Simulation summary

Calculations on the reaction O-H* + (O)2ZrCl2* → (O)3ZrCl* + HCl (later ligand exchange; following O-H* + ZrCl4 → O-ZrCl3* + HCl and then O-H* + O-ZrCl3* → (O)2ZrCl2* + HCl; the grafted Zr is bonded to two O and one OH of the surface) on a-SiO₂ with 4.1 OH/nm² (lateral cell area of 1.45 nm²) with transition-state theory on ωB97M-V//r²SCAN+rVV10 (remark: r2SCAN+rVV10 missed its lab check on barriers; one patch of a glass that a learned potential made; the products lie above the transition state) yield a log10 of the rate constant of crossing the barrier in s⁻¹ (100 °C) of 2.0, a log10 of the rate constant of crossing the barrier in s⁻¹ (200 °C) of 4.4, a log10 of the rate constant of crossing the barrier in s⁻¹ (300 °C) of 6.0 and a log10 of the rate constant of crossing the barrier in s⁻¹ (400 °C) of 7.1.

Calculations on the reaction N-H* + Si2H6 → N-SiH3* + SiH4 (first ligand exchange) on (0001) surface of β-Si₃N₄ covered by 6.0 NH₂ and 6.0 NH per nm² (lateral cell area of 1.50 nm²) with transition-state theory on ωB97M-V//r²SCAN+rVV10 (remark: r2SCAN+rVV10 missed its lab check on barriers) yield a log10 of the rate constant of crossing the barrier in s⁻¹ (from the adsorbed state, 300 °C) of 0.4 and a log10 of the rate constant of crossing the barrier in s⁻¹ (from the adsorbed state, 400 °C) of 2.2.